{"formula": "N_O in a-InGaZnO4", "case": "O site, d(Ga–O) = 1.85, 1.86 Å and d(Zn–O) = 2.11 Å in the defect-free cell", "xc": "r2SCAN meta-GGA", "remark": "a learned potential made the glass; not checked against measurements, and a related check on crystals missed; the RPA puts such levels lower in energy; one site in one model; includes a lasting rearrangement of the glass", "(+/-) defect level below the bottom of the conduction band [eV]": 0.58}
{"formula": "amorphous SiO2 with 4.1 OH per nm²", "case": "reaction [C2H3O2]* + Ru(tmm)(CO)3 → [C2H3O2]Ru(tmm)(CO)2* + CO (Ru(tmm)(CO)3 = tricarbonyl(trimethylenemethane)ruthenium) at a full inhibitor layer of acetic acid (bound by AcOH + OH* → C2H3O2* + H2O; 3.4 per nm²), less one molecule per cell,, 1.45 nm² cell", "xc": "HSE06-D3(BJ)//r²SCAN+rVV10", "remark": "not checked against measurements; an unconfirmed saddle; one patch of a glass that a learned potential made; the slab has a lower form", "apparent activation energy relative to the separated reactants [eV]": 1.32, "ΔE‡ (from the adsorbed state) [eV]": 1.97}